Computed values

O vacancy with added NH near the interface of amorphous SiO$_{2}$ on amorphous InGaZnO$_{4}$, 6.4 Å into the amorphous InGaZnO4 from interface 1 by TASK (remark: one site in one model; shallow levels aren't counted; the passivant doesn't stay bonded at the defect; includes a wider rearrangement of the stack) → energetically favored charge state with the Fermi level at the top of the valence band of amorphous InGaZnO$_{4}$ 4 e, equilibrium charge state at E$_{F}$ = E$_{C}$ in a-InGaZnO$_{4}$ 0.00 e